Formula  Space group  Functional  E_f [eV/atom]
Ti3Fe17  I4/mcm  r2SCAN meta-GGA  0.21
FeIrO3  R3c  r2SCAN meta-GGA  -1.13
Cs2Mg5Pb3  P4/nmm  r2SCAN meta-GGA  -0.20
KCo4O8  P2_1/m  HSE06 hybrid DFT  -1.12
LuBC2  Pbam  r2SCAN meta-GGA  -0.20
CsAlI4  Pnna  HSEsol  -1.14
BaSc2S4  P2_1/m  r²SCAN+rVV10  -2.32
CuMnSI  P4/nmm  GGA-PBE  -0.39
cubic K2AgSbCl6  -  r²SCAN+rVV10  -1.46
CsErCdTe3  Cmcm  GGA-PBE  -1.08
CsMoI4  C2/m  r²SCAN+rVV10  -0.81
Mg2Ir5Pt5Zn8  P4/mmm  r2SCAN meta-GGA  -0.46
NaMn3O6  P1  r2SCAN meta-GGA  -2.03
TiMn2Pt  F-43m  r2SCAN meta-GGA  -0.49
Co4Mn11O24  Pmn2_1  r²SCAN+U  -1.81
CaPbO3  Pnma  r2SCAN meta-GGA  -1.95